{"formula": "2H-WS₂", "case": "chlorine at the sulfur position (Cl_S)", "xc": "DFT-HSE06", "remark": "a charge may not be stable; this method missed its lab check", "transition level ε(0/−) measured from the VBM [eV]": 1.57, "transition level ε(0/−) measured down from the CBM [eV]": 0.02}
{"formula": "GeSi₃", "sg": "P-4m2", "case": "aluminum at an interstitial site (Alᵢ), an ordered alloy", "xc": "HSE06 + a hydrogenic model with r2SCAN's band mass", "remark": "a lower state may be missing; this method missed its lab check", "transition level ε(+/0) measured from the VBM [eV]": 0.90, "transition level ε(+/0) measured down from the CBM [eV]": 0.03}
{"formula": "Cu₂O", "sg": "Pn-3m", "case": "hafnium at the copper position (Hf_Cu)", "xc": "r2SCAN with HSE06 band edges", "remark": "spin-orbit coupling matters here, and is left out; less sure for a partly filled d or f shell; an unsure finite-size correction", "transition level ε(3+/+) measured from the VBM [eV]": 0.62, "transition level ε(3+/+) measured down from the CBM [eV]": 1.42}
{"formula": "monoclinic HfO2", "sg": "P21/c", "case": "Ta on Hf's site, net spin 0 μB at charge +1 and 1 μB at charge 0", "xc": "DFT-r2SCAN", "remark": "this method missed its lab check", "transition level ε(+/0) measured from the VBM [eV]": 3.86, "transition level ε(+/0) measured down from the CBM [eV]": 0.73}
{"formula": "AlSb", "sg": "F-43m", "case": "interstitial Co", "xc": "r2SCAN+rVV10 with HSE06 band edges", "remark": "a lower state may be missing; spin-orbit coupling matters here, and is left out; less sure for a partly filled d or f shell", "transition level ε(+/0) measured from the VBM [eV]": 1.21, "transition level ε(+/0) measured down from the CBM [eV]": 0.55}
{"formula": "α-quartz SiO₂", "sg": "P3₂21", "case": "carbon-hydrogen pair (C_O–Hᵢ), in its lowest form at each charge", "xc": "DFT-r2SCAN", "remark": "not checked against measurements", "transition level ε(0/−) measured from the VBM [eV]": 4.33, "linear pressure coefficient of ε(0/-1) − E_VBM [meV/GPa]": 19, "pressure coefficient of the (0/-1) transition level relative to the conduction band, as depth below the CBM [meV/GPa]": 74}
{"formula": "2H-MoS₂", "sg": "P6₃/mmc", "case": "gallium at the molybdenum position (Ga_Mo)", "xc": "DFT-HSE06", "remark": "not checked against measurements", "transition level ε(0/−) measured from the VBM [eV]": 0.43, "transition level ε(0/−) measured down from the CBM [eV]": 1.02}
{"formula": "alpha-Si3N4", "sg": "P31c", "case": "vanadium (V, which isn't a vacancy) on Si's site, on the 6c site with 4 N neighbours at a mean 1.74 Å", "xc": "r2SCAN with HSE06 band edges", "remark": "less sure for a partly filled d or f shell; the carriers may be the host's own; a charge may not be stable; the host's gap may be too narrow; this method missed its lab check", "transition level ε(−/2−) measured from the VBM [eV]": 5.75, "transition level ε(−/2−) measured down from the CBM [eV]": 0.38}